Computed values

Calculations on the (101) surface of Ba2LaRh [P4/nmm] (12.0 Å film) with HSE12s (remark: doubtful: it includes the strain energy of another functional's geometry) yield a surface energy of 0.52 J/m2. Calculations on a (001) slab of cubic IrAsTe [P213, cubic] (15.4 Å thin film) with r2SCAN yield an ionization energy of 5.05 eV. With PET-OMat-S (machine-learned potential), we obtain for tetragonal TaNb4Si3 [I4/mcm, tetragonal] an elastic constant C44 of 71.80 GPa, a Poisson's ratio (Hill average) of 0.278, a longitudinal speed of sound in a polycrystal of 6.216 km/s, a transverse speed of sound in a polycrystal of 3.448 km/s and an elastic Debye temperature of 451.5 K. With LDA, we obtain for BaIrO2 [Cmcm] a density of states within about 0.4 eV of the Fermi level of 0.344 states/eV per atom. With PBEsol, we obtain for a tantalum atom occupying a magnesium lattice site (Ta_Mg) (3-fold site) in low-pressure Mg3BN3 (1 in every 24 substituted) (remark: doubtful: the moment doesn't fit the electron count, so bands are partly filled on this k-mesh) a theoretical widest gap near the Fermi level of 0.708 eV and a theoretical gap between filled and empty levels of 0.000 eV. With r2SCAN, we obtain for a (11-20) slab of trigonal BaCaAg2Zn2 [P-3m1, trigonal] (9.3 Å thin film) a mean distance to the nearest neighbour of 2.840 Å, a distance between the film's outermost nuclei of 7.130 Å and a shortest distance between two atoms of 2.611 Å. Calculations on a neutral indium antisite on the antimony site (In_Sb) (site 3 of 4) in monoclinic In5AsSb4 [Cm, monoclinic] (30-site supercell) with HSE06 yield a theoretical gap between filled and empty levels of 0.000 eV. Calculations on S substituting for As (site 4 of 4) in In2GaPAs2 [Pm] (1 in 8) with optB88-vdW (remark: doubtful: it includes the strain energy of another functional's geometry) yield a substitution energy of -0.60 eV. Calculations on monoclinic YScTe3 [P21/m, monoclinic] with PET-OMAD-S (machine-learned potential) yield a shear modulus (Hill average) of 17.59 GPa, a Young's modulus (Hill average) of 43.96 GPa, a Poisson's ratio (Hill average) of 0.249, a longitudinal speed of sound in a polycrystal of 3.098 km/s, a transverse speed of sound in a polycrystal of 1.790 km/s and an elastic Debye temperature of 187.8 K. Calculations on a (11-20) slab of rhombohedral AuIn2Sn2Sb [R-3m, rhombohedral] (10.7 Å thin film) with WC yield a work function of 4.14 eV. Calculations on a selenium atom occupying a nitrogen lattice site (Se_N) (site 5 of 7) in rhombohedral InGa2Al4N7 [R3m, rhombohedral] (1 in every 21 substituted) with r2SCAN yield a lattice constant a of 3.194 Å, a lattice constant c of 56.05 Å, a mean distance from the doped site to its 4 nearest neighbours of 2.431 Å and a change in volume per atom of 3.549 %. Calculations on a neutral tin antisite on the niobium site (Sn_Nb) (site 5 of 6) in orthorhombic Nb14PtSn [Cmmm, orthorhombic] (vs. pure elements, 32 atoms/cell) with r2SCAN+SOC (remark: doubtful: it includes the strain energy of another functional's geometry) yield a defect formation energy of -0.20 eV. With r2SCAN, we obtain for monoclinic Sc3InGa4O12 [C2/m, monoclinic] a hole mass (harmonic mean over directions) of 1.618 m_e and an energy of mixing from InGaO3 and ScGaO3 in the P63/mmc structure of 7.528 meV/atom. Calculations on orthorhombic Al5AsTe2Se2 [Immm, orthorhombic] with optB88-vdW yield a theoretical band gap of 0.00 eV. Calculations on triclinic V2OF4 [P-1, triclinic] with LDA yield a largest spin moment on one atom of 1.894 μB. Calculations on monoclinic Ga2AlAsSb2 [Pm, monoclinic] with r2SCAN yield a lattice constant a of 7.345 Å, a lattice constant b of 4.238 Å and a lattice constant c of 10.36 Å.